Simulation summary

Calculations on a Li interstitial (Li_i) in alpha-quartz SiO2 (net magnetization 1 μB (q = 0), 0 μB (q = -1)) with DFT-r2SCAN (remark: one charge is never the lowest (negative U); one vibration describes it poorly; from an extrapolated curve; such values missed their lab check) yield a Huang Rhys factor (charge -1, from the geometry of charge 0) of 82.